Computed values

N5TaTi2W2 in #156, substitutional P on the N site (next to 3 Ta and 3 Ti), substitution level 1/20 by GGA-PBEsol → substitutional energy 3.41 eV
Co3Pd in #139 by GGA-PBEsol → V/N 11.6 Å3/atom
AlFeMnMo in #216, (110) surface plane, thickness t = 8.2 Å by GGA-PBEsol → surface energy 2.81 J/m^2
TeAsI in P21/m by LDA → theoretical band gap E_g 0.87 eV
ordered PbS0.4Se0.6 in #71, (001) surface plane, thickness t = 10.6 Å by LDA (remark: doubtful: it includes the strain energy of another functional's geometry) → surface energy 0.73 J/m^2
NiPt3Ta in #15, (110) surface plane, thickness t = 8.5 Å by HSE → work function φ 4.77 eV
Cr3Nb2Si in #194 by HISS → D(E) averaged from about 0.4 eV below to about 0.4 eV above E_F 0.275 states/eV per atom
AgSnZnZr in #47, substitutional Ta on the Zr site, substitution level 1/8 by r²SCAN → lattice parameter a 4.095 Å, lattice parameter b 4.220 Å, cell length c 4.368 Å, ⟨d_NN⟩ (dopant site, 12-fold coordination) 2.948 Å, per-atom volume change ΔV/V_0 -1.090 %
KO8P2Sb in #148, substitutional As on the O site (4-fold site), substitution level 1/32 by r²SCAN → lattice parameter a 4.821 Å, cell length c 26.48 Å, d_avg (doped site to nearest atom) 2.168 Å, per-atom volume change ΔV/V_0 5.732 %
CdClO2Sb in #11, (010) surface plane, thickness t = 8.0 Å by LDA (remark: doubtful: it includes the strain energy of another functional's geometry) → surface energy 0.72 J/m^2
Eu2OI2 in Ibam, P substituting for O, 1 in 6 by GGA-PBEsol → substitutional energy 4.62 eV
CrN4Ti2Zr in #123, neutral N vacancy (next to 4 Ti and 2 Zr), supercell size: 32 atoms by HSE (remark: doubtful) → total spin magnetic moment of the cell 13.06 Bohr magnetons